Simulation summary

According to DFT-r2SCAN, Sb-121 Mossbauer data on Hf3Ti7Ga3Sb3 (P-62m) has a δ(Sb) relative to InSb of 2.28 mm/s, an e²qQ for Sb of -5.73 mm/s, a Sb-site V_zz of 13.1 ×10²¹ V/m² and a η of the EFG at Sb of 0.51.

At the r²SCAN+rVV10 level, the 121Sb Mössbauer spectrum of RbZnSbBr6 (P312) shows a δ(Sb) relative to InSb of -9.90 mm/s, an e²qQ for Sb of 0.13 mm/s, a Sb-site V_zz of -0.29 ×10²¹ V/m² and a η of the EFG at Sb of 0.00.

According to r²SCAN+rVV10, Sb-121 Mossbauer data on La4SbTe3 (I4/mmm) has a δ(Sb) relative to InSb of 1.20 mm/s, an e²qQ for Sb of 1.05 mm/s, a Sb-site V_zz of -2.40 ×10²¹ V/m² and a η of the EFG at Sb of 0.00.

According to r²SCAN+rVV10, Sb-121 Mossbauer data on Ge3SbTe6 (P21/m) has a δ(Sb) relative to InSb of -4.53 mm/s, an e²qQ for Sb of 3.64 mm/s, a Sb-site V_zz of -8.29 ×10²¹ V/m² and a η of the EFG at Sb of 0.61.

At the DFT-r2SCAN level, Sb-121 Mossbauer data on Sc2SiSb (Cmcm) shows a δ(Sb) relative to InSb of 1.13 mm/s, an e²qQ for Sb of -1.54 mm/s, a Sb-site V_zz of 3.51 ×10²¹ V/m² and a η of the EFG at Sb of 0.57.

At the DFT-r2SCAN level, the 121Sb Mössbauer spectrum of Ba3FeSbO7 (I4mm) shows a δ(Sb) relative to InSb of 7.58 mm/s, an e²qQ for Sb of 9.72 mm/s, a Sb-site V_zz of -22.2 ×10²¹ V/m² and a η of the EFG at Sb of 0.00.

At the r²SCAN+rVV10 level, the 121Sb Mössbauer spectrum of MnSbSe2Cl (C2/m) shows a δ(Sb) relative to InSb of -6.08 mm/s, an e²qQ for Sb of 7.30 mm/s, a Sb-site V_zz of -16.7 ×10²¹ V/m² and a η of the EFG at Sb of 0.09.

According to r²SCAN+rVV10, the 121Sb Mössbauer spectrum of LiTl2SbS4 (I-4) has a δ(Sb) relative to InSb of 2.54 mm/s, an e²qQ for Sb of -1.03 mm/s, a Sb-site V_zz of 2.35 ×10²¹ V/m² and a η of the EFG at Sb of 0.00.

According to r²SCAN+rVV10, Sb-121 Mossbauer data on Ba5Sb3 (P63/mcm) has a δ(Sb) relative to InSb of 1.06 mm/s, an e²qQ for Sb of -3.07 mm/s, a Sb-site V_zz of 7.00 ×10²¹ V/m² and a η of the EFG at Sb of 0.39.

At the r²SCAN+rVV10 level, the 121Sb Mössbauer spectrum of Ag2GeSbSe4 (Pmn21) shows a δ(Sb) relative to InSb of -5.37 mm/s, an e²qQ for Sb of 1.40 mm/s, a Sb-site V_zz of -3.19 ×10²¹ V/m² and a η of the EFG at Sb of 0.95.

At the r²SCAN+rVV10 level, Sb-121 Mossbauer data on α-magnesium antimonide shows a δ(Sb) relative to InSb of 1.29 mm/s, an e²qQ for Sb of -1.39 mm/s, a Sb-site V_zz of 3.16 ×10²¹ V/m² and a η of the EFG at Sb of 0.00.

According to DFT-r2SCAN, Sb-121 Mossbauer data on Ti8C3Sb2N3 (P-3m1) has a δ(Sb) relative to InSb of -0.16 mm/s, an e²qQ for Sb of 10.67 mm/s, a Sb-site V_zz of -24.3 ×10²¹ V/m² and a η of the EFG at Sb of 0.00.